[r²SCAN+rVV10] ordered GeSe0.25S0.75 (P-1), nitrogen substituting for selenium, atomically ordered alloy: unpaired electron count at charge 0 = 1, unpaired electron count at charge -1 = 0.0
[r2SCAN meta-GGA] ferroelectric lithium metaniobate (R3c), platinum substituting for lithium (remark: the spin is unsure): unpaired electron count at charge +5 = 2, unpaired electron count at charge +4 = 1, unpaired electron count at charge +3 = 0.0, unpaired electron count at charge +1 = 0.0, unpaired electron count at charge -1 = 0.0, unpaired electron count at charge -2 = 1
[r2SCAN meta-GGA] hafnon (hafnium(IV) silicate), lead substituting for silicon: unpaired electron count at charge +3 = 1, unpaired electron count at charge +2 = 0.0, unpaired electron count at charge +1 = 1, unpaired electron count at charge 0 = 0.0, unpaired electron count at charge -1 = 1, unpaired electron count at charge -2 = 0.0
[r2SCAN meta-GGA] Zn2SnO4 (P4122), Y on Sn's site: unpaired electron count at charge +1 = 0.0, unpaired electron count at charge 0 = 1, unpaired electron count at charge -1 = 0.0